Calculated properties

## tetragonal Ta2CuNaO6(101) in P42/nmc
DFT-r2SCAN results
E_surf: 1.31 J/m^2

## cubic GaRu2Lu(210) in Fm-3m
DFT-r2SCAN results
E_surf: 1.63 J/m^2

## cubic Zr3MgO(100) in Pm-3m
DFT-r2SCAN results
E_surf: 1.40 J/m^2

## hexagonal GaW2Zr4B10(10-16) in P-6m2
DFT-r2SCAN results
E_surf: 2.61 J/m^2

## tetragonal Pd11MgP2(203) in P4/mmm
DFT-r2SCAN results
E_surf: 1.57 J/m^2

## ZnGa2GeP4 in I-42m, (103) surface
DFT-r2SCAN results
E_surf: 1.03 J/m^2

## LaErIr2 in P4/mmm, (111) surface
DFT-PBEsol results
E_surf: 1.35 J/m^2

## hexagonal Al3Ni2CoY3(11-21) in P-62m, no spin
DFT-PBEsol results
E_surf: 1.47 J/m^2

## hexagonal AlNiHf6Sb(21-30) in P-6, no spin
DFT-r2SCAN results
E_surf: 1.99 J/m^2

## orthorhombic Cr5B6(101) in Cmmm, no spin
DFT-PBEsol results
E_surf: 2.94 J/m^2

## orthorhombic Tl2Ge2O7(013) in Imma
DFT-r2SCAN results
remark: may be polar
E_surf: 1.07 J/m^2

## monoclinic Be8Zn2Li3B3O16(120) in Pc
DFT-r2SCAN results
E_surf: 1.12 J/m^2

## rock-salt ScAs(100)
r²SCAN+rVV10 results
E_surf: 0.92 J/m^2

## Er2RuIr in P4/mmm, (211) surface
DFT-r2SCAN results
E_surf: 1.99 J/m^2

## tetragonal Ir6TaEr(001) in P4/mmm
DFT-r2SCAN results
E_surf: 2.56 J/m^2

## tetragonal SnGa2BeP4(121) in I-4
DFT-r2SCAN results
E_surf: 1.02 J/m^2